{"formula": "VCr2Ir3", "sg": "Cmmm", "xc": "r²SCAN", "Cr quadrupolar coupling constant CQ (absolute value) [MHz]": 2.92, "Cr NQR frequency ν_NQR (highest line) [MHz]": 1.55}
{"formula": "trigonal BaBr6NaY", "sg": "No. 163", "xc": "r²SCAN+rVV10", "Ba quadrupolar coupling constant CQ (absolute value) [MHz]": 3.93, "Ba NQR frequency ν_NQR (highest line) [MHz]": 1.97, "electric field gradient Vzz at Y [×10²¹ V/m²]": -0.29, "asymmetry parameter of the electric field gradient at Y": 0.00, "electric field gradient Vzz at Br [×10²¹ V/m²]": 9.25, "asymmetry parameter of the electric field gradient at Br": 0.64}
{"formula": "rhombohedral C2TiV2", "sg": "No. 166", "xc": "r²SCAN", "V quadrupolar coupling constant CQ (absolute value) [MHz]": 1.73, "V NQR frequency ν_NQR (highest line) [MHz]": 0.371, "electric field gradient Vzz at C [×10²¹ V/m²]": 0.16, "asymmetry parameter of the electric field gradient at C": 0.00}
{"formula": "RbLi2SbS4", "sg": "I-42m", "xc": "r²SCAN+rVV10", "Li quadrupolar coupling constant CQ (absolute value) [MHz]": 0.151, "Li NQR frequency ν_NQR (highest line) [MHz]": 0.076, "electric field gradient Vzz at Sb [×10²¹ V/m²]": -1.48, "asymmetry parameter of the electric field gradient at Sb": 0.00, "Sb quadrupolar coupling constant CQ (absolute value) [MHz]": 19.4, "Sb NQR frequency ν_NQR (highest line) [MHz]": 5.83}
{"formula": "monoclinic Ca2LaO6Rh", "sg": "No. 14", "xc": "r²SCAN", "La quadrupolar coupling constant CQ (absolute value) [MHz]": 74.1, "La NQR frequency ν_NQR (highest line) [MHz]": 15.3, "electric field gradient Vzz at Rh [×10²¹ V/m²]": 14.6, "asymmetry parameter of the electric field gradient at Rh": 0.13}
{"formula": "tetragonal BaMg2Sr2", "sg": "No. 127", "xc": "r²SCAN", "Sr quadrupolar coupling constant CQ (absolute value) [MHz]": 19.0, "Sr NQR frequency ν_NQR (highest line) [MHz]": 3.01, "electric field gradient Vzz at Mg [×10²¹ V/m²]": -0.23, "asymmetry parameter of the electric field gradient at Mg": 0.07, "Mg quadrupolar coupling constant CQ (absolute value) [MHz]": 1.08, "Mg NQR frequency ν_NQR (highest line) [MHz]": 0.325}
{"formula": "rhombohedral GaPt3Zn3", "sg": "No. 166", "xc": "r²SCAN", "Ga quadrupolar coupling constant CQ (absolute value) [MHz]": 34.6, "Ga NQR frequency ν_NQR (highest line) [MHz]": 17.3}
{"formula": "tetragonal Cm2GeMoO8", "sg": "No. 82", "xc": "r²SCAN", "Mo quadrupolar coupling constant CQ (absolute value) [MHz]": 5.81, "Mo NQR frequency ν_NQR (highest line) [MHz]": 1.74}
{"formula": "orthorhombic CuPt2Ta", "sg": "No. 59", "xc": "r²SCAN", "Cu quadrupolar coupling constant CQ (absolute value) [MHz]": 11.6, "Cu NQR frequency ν_NQR (highest line) [MHz]": 5.89}
{"formula": "monoclinic Cd2InLiSe4", "sg": "No. 8", "xc": "r²SCAN+rVV10", "In quadrupolar coupling constant CQ (absolute value) [MHz]": 138, "In NQR frequency ν_NQR (highest line) [MHz]": 23.0}
{"formula": "tetragonal Au2NiZn4", "sg": "No. 139", "xc": "r²SCAN", "Zn quadrupolar coupling constant CQ (absolute value) [MHz]": 16.2, "Zn NQR frequency ν_NQR (highest line) [MHz]": 4.75}
{"formula": "tetragonal AsBaPPd2", "sg": "No. 139", "xc": "r²SCAN", "As quadrupolar coupling constant CQ (absolute value) [MHz]": 94.6, "As NQR frequency ν_NQR (highest line) [MHz]": 47.3, "electric field gradient Vzz at P [×10²¹ V/m²]": -6.42, "asymmetry parameter of the electric field gradient at P": 0.00}
{"formula": "K3Ce3TiS8", "sg": "R-3m", "xc": "r²SCAN+rVV10", "Ti quadrupolar coupling constant CQ (absolute value) [MHz]": 4.25, "Ti NQR frequency ν_NQR (highest line) [MHz]": 0.912}
{"formula": "triclinic C24H36N2O6S2", "sg": "No. 2", "xc": "r²SCAN+rVV10", "S quadrupolar coupling constant CQ (absolute value) [MHz]": 0.940, "S NQR frequency ν_NQR (highest line) [MHz]": 0.475}
{"formula": "C16H12FNO5S", "sg": "P-1", "xc": "r²SCAN+rVV10", "S quadrupolar coupling constant CQ (absolute value) [MHz]": 16.0, "S NQR frequency ν_NQR (highest line) [MHz]": 8.06, "electric field gradient Vzz at F [×10²¹ V/m²]": 27.5, "asymmetry parameter of the electric field gradient at F": 0.19}
{"formula": "monoclinic BiO6SbV", "sg": "No. 15", "xc": "r²SCAN+U", "V quadrupolar coupling constant CQ (absolute value) [MHz]": 9.06, "V NQR frequency ν_NQR (highest line) [MHz]": 1.94, "electric field gradient Vzz at Sb [×10²¹ V/m²]": -8.95, "asymmetry parameter of the electric field gradient at Sb": 0.66, "Sb quadrupolar coupling constant CQ (absolute value) [MHz]": 118, "Sb NQR frequency ν_NQR (highest line) [MHz]": 32.9}